1. PbSe (space group Fm-3m, No. 225), cleavage along the (111) plane, cleavage between adjacent Se and Pb planes spaced 1.78 Å apart: PBEsol on rescaled r²SCAN geometries (remark: not checked against measurements; may be of another magnetic state) peak traction (in rigid separation, estimated at r2SCAN's peak opening) 13.0 GPa
2. SiC (space group P63mc), cleavage on the (0001) plane, 6H polytype, cut between atomic planes 1.89 Å apart, with Si outermost on one side and C on the other: r²SCAN+rVV10 on r²SCAN geometries (remark: not checked against measurements) peak traction (in rigid separation, estimated at r2SCAN's peak opening) 58.3 GPa